Calculated properties

crystal & space group & system & theory & remark & result \\
\hline
Ge1 Nb1 Sb1 & No. 129 & H_i & revTPSS & in a cell of 12 atoms & binding energy for single-H insertion -1.22 eV; volume occupied by a single inserted H atom 4.5 Å^3 \\
Ba2 Ni1 O5 Zn1 & No. 187 & - & r2SCAN+U & - & magnetic moment per atom 0.00 μB per atom \\
Be2Si2C3 & I-4m2 & - & r2SCAN, averaged at 300 K, over all directions & - & average hole effective mass 0.53 m_0 \\
ordered Hg0.6Zn0.4BeTe2 & No. 21 & start: HSE06 & G₀W₀@HSE06 with spin-orbit coupling & - & theoretical bandgap 2.19 eV \\